First-principles data

[RPA@PBEsol//r²SCAN+rVV10] amorphous HfO2 with an initial OH coverage of 6.7 nm⁻², after substitution of 3.3 OH/nm² by F, reaction OH(surface) + HF(g) → F(surface) + H2O(g), 1.20 nm^2 surface supercell (remark: not checked against measurements; a rebuilt layer, which a real surface needn't reach; one patch of a glass that a learned potential made): mean reaction energy (from zero up to this coverage) = -0.50 eV
[RPBE//rev-vdW-DF2] reaction 4 RuAl(s) + Ru(acac)2(CO)2(g) → 2 Al2O3(s) + 5 Ru(s) + 17/2 C(s) + 7/2 CH4(g), acac: acetylacetonate (remark: this method missed its lab check, putting depositions too far uphill): electronic reaction energy = -13.99 eV, reaction free energy with each gas at 1 bar (200 °C) = -14.53 eV, reaction free energy with each gas at 1 bar (300 °C) = -14.59 eV, reaction free energy with each gas at 1 bar (400 °C) = -14.63 eV
[HSE06-D3(BJ)//r²SCAN+rVV10] otherwise hydrogen-terminated Si(001)-2×1 surface, reaction SnH3* + H* → SnH2* + H2(g) (elimination from an adsorbed fragment; the group's H leaves with the other site's H) at the two atoms of one dimer (Ge-SnH3 and Ge-H), slab area 2.36 nm² per cell (remark: its k-points omit Γ, so the gap may be too wide): theoretical gap of the thin slab with its surface states (before the step) = 2.42 eV, highest occupied level of the slab (before the step, relative to vacuum) = -5.62 eV, lowest unoccupied level of the slab (before the step, relative to vacuum) = -3.20 eV, theoretical gap of the thin slab with its surface states (at the transition state) = 1.47 eV
[harmonic transition-state theory on rev-vdW-DF2] the reaction CH3OH* → CH3O* + H* on Rh(111) precovered with 9.9 CO per nm², 1.01 nm² cell (remark: this method missed its lab check on clean surfaces' barriers; the barrier may be too high, as the path starts above the reactants' lowest state): log10 of the forward rate constant in s⁻¹ (200 °C) = 0.2, log10 of the forward rate constant in s⁻¹ (300 °C) = 2.4, log10 of the forward rate constant in s⁻¹ (400 °C) = 3.9, log10 of the backward rate constant in s⁻¹ (300 °C, per site at unit coverages) = 5.9, log10 of the reaction probability per collision from the gas (300 °C, if the layer doesn't block it) = -8.8
[r²SCAN] HfO2 (polar orthorhombic, No. 29) doped with Al and Nb on 3.12% and 3.12% of the cation sites respectively, fully relaxed, single Hf30AlNbO64 SQS (remark: not checked against measurements): mean optical permittivity = 4.73
[rev-vdW-DF2 on r²SCAN+rVV10 geometries] amorphous ZrSiO4, reaction Zr-O + H2O → Zr-OH + H-O of one molecule with one Zr-O bond, at one 1.99 Å bond picked as typical, with the attacked Zr bonded to 8 O, and the leaving O to 1 Si and 1 Zr at an angle of 160° to the bond (remark: barely checked against measurements; a learned potential made the glass; other bonds change too; probably about 0.2 eV too low, to judge by coupled cluster on molecules; the search is unsure in glasses with a metal; the attacked bond doesn't fully break; a higher saddle may lie on the way): transition-state energy (relative to the free gas and the empty glass) = 1.71 eV
[r²SCAN+rVV10] AlN(10-10) with Al-NH2 and N-H surface groups, one on each top Al and N atom, reaction N-AlMe2* + NH3 → N-AlMe(NH2)* + CH4 (co-reactant's ligand exchange; following N-H* + AlMe3 → N-AlMe2* + CH4; the grafted Al is bonded to one N and one NH2 of the surface), periodic surface cell, 0.93 nm²: zero-point correction to the activation barrier (from the adsorbed state) = -0.13 eV, zero-point correction to the transition-state energy (relative to the separated reactants) = -0.06 eV, zero-point correction to the adsorption energy before reaction = 0.07 eV, zero-point correction to the reaction energy (from the separated reactants to the separated products) = -0.01 eV
[optB88-vdW//r²SCAN+rVV10] clean W(110), reaction WCl5 → WCl4* + Cl* at a full inhibitor layer of bis(dimethylamino)dimethylsilane (bound by SiMe2(NMe2)2 → SiC4H12N* + C2H6N*; 1.3 per nm²), less one molecule per cell,, simulation cell cross-section 1.48 nm² (remark: not checked against measurements; from a constrained structure, not a true saddle): transition-state energy (relative to the separated reactants) = -5.84 eV